First-principles data

ordered Ta0.75Nb0.25Ru3 in Im-3m
functional: revTPSS
remark: doubtful: it includes the strain energy of another functional's geometry
energy of mixing from NbRu3 and TaRu3 in the Pm-3m structure: -0.596 meV/atom